Formula & Space group & System & Method & Remark & Result \\
\hline
KRb3Li4Te4 & I4mm & - & r2SCAN meta-GGA & - & average volume per atom 32.0 Å^3/atom \\
SSb$_2$Se$_2$ & P-3m1, No. 164 & - & rev-vdW-DF2 & - & bulk modulus 35 GPa \\
tin selenide (Sn$_2$Se$_3$) & C2/c, No. 15 & - & MGGAC & - & electron effective mass m* 0.57 m_e \\
intermetallic Cu$_2$In$_3$Bi & Fmm2, No. 42 & - & DFT (PBEsol) & - & lowest zone-center optical phonon frequency (negative if imaginary) 63.14 cm⁻¹ \\
Cd$_5$Hg$_3$Se$_6$Te$_2$ & R3m, No. 160 & -0.75% strain applied along the [1-100] axis & r2SCAN meta-GGA & doubtful: the k-mesh, or the interpolation on it, may be too coarse & shortest Te–neighbor distance in the first coordination shell 2.784 Å \\
H$_4$O$_2$SSeSn$_2$ & Pc, No. 7 & - & r2SCAN+rVV10 & - & density ρ 3.963 g cm⁻³; average nearest-neighbor distance ⟨d$_{NN}$⟩ 1.735 Å; unit cell dimension a 5.942 Å; cell length b 6.366 Å; c 9.015 Å; β (conventional cell) 109.1 ° \\
Hf3TiO8 & P-4m2 & - & r2SCAN meta-GGA & doubtful & hole conductivity effective mass (directional harmonic mean) 1.232 m_e \\
indium tin chromium chloride (InSnCrCl$_6$) & P3, No. 143 & shear strain of +3% between the [1-100] and [11-20] directions & HSE06 hybrid DFT & doubtful & hole conductivity effective mass (directional harmonic mean) 2.171 m_e \\